DFT results

## GeNi2V (space group P6_3/mmc)
PBEsol results
logarithmic average phonon frequency ω_log: 16.2 meV
intrinsic London penetration depth: 100 nm
clean-limit coherence length: 257 nm
product λ⟨ω²⟩ of EPC constant and mean square phonon frequency: 177 meV²

## Cd2Ti (space group P6/mmm)
PBEsol results
logarithmic average phonon frequency ω_log: 14.4 meV
intrinsic London penetration depth: 62 nm
clean-limit coherence length: 935 nm
product λ⟨ω²⟩ of EPC constant and mean square phonon frequency: 112 meV²

## AlTiMo3N6 (space group P6322)
PBEsol results
logarithmic average phonon frequency ω_log: 36.1 meV
intrinsic London penetration depth: 106 nm
clean-limit coherence length: 18 nm
relative spread of the superconducting gap Δk across the Fermi surface: 36 %
product λ⟨ω²⟩ of EPC constant and mean square phonon frequency: 1513 meV²

## NiPd6Se4 (space group P2_12_12)
PBEsol results
logarithmic average phonon frequency ω_log: 10.6 meV
intrinsic London penetration depth: 110 nm
clean-limit coherence length: 1368 nm
product λ⟨ω²⟩ of EPC constant and mean square phonon frequency: 81 meV²

## As4Ba2CdFe3 (space group P4/nmm)
PBEsol results
logarithmic average phonon frequency ω_log: 16.8 meV
product λ⟨ω²⟩ of EPC constant and mean square phonon frequency: 72 meV²

## BeMn3Nb2 (space group R-3m)
PBEsol results
logarithmic average phonon frequency ω_log: 22.4 meV
intrinsic London penetration depth: 71 nm
clean-limit coherence length: 49 nm
relative spread of the superconducting gap Δk across the Fermi surface: 47 %
product λ⟨ω²⟩ of EPC constant and mean square phonon frequency: 399 meV²